First-principles data

When gaseous FeS2⁻ (sextet, anion of: iron disulfide) is calculated with ωB97X-D3(BJ), the distance from central Fe to ligand S is 2.087 angstrom and the S–Fe–S angle is 179 degrees.
When gaseous FeS2 (name: iron disulfide) is calculated with ωB97X-D3(BJ) (remark: a ground state's spin is unsure), the distance from central Fe to ligand S is 2.163 angstrom and the S–Fe–S angle is 180 degrees.
When gaseous FeS⁻ (sextet, anion of: iron monosulfide) is calculated with ωB97X-D3(BJ) (remark: a ground state's spin is unsure), the Fe–S interatomic distance is 2.108 angstrom.